Calculated properties

diamond cubic silicon, vanadium in an interstitial position, charge +2, spin 3/2, about Td symmetry, nucleus: Si with 4 Si at 2.35 to 2.36 Å, 4.53 Å from the atom with the most spin, mean of 12 alike by DFT-HSE06 → spin-up minus spin-down electron count in the atom's Voronoi cell -0.002 electrons, atomic p spin population ρp (PAW sphere) -0.003 electrons, atomic d spin population ρd (PAW sphere) 0.001 electrons
4H-silicon carbide (space group P6₃mc, no. 186), Cr(Si), 4H polytype, charge +1, spin 1/2, on the hexagonal site of Si, about C1 symmetry, nucleus: Cr with 4 C at 1.89 to 1.90 Å, part of the defect and with the most spin by r²SCAN on HSE06 geometries → spin-up minus spin-down electron count in the atom's Voronoi cell 1.174 electrons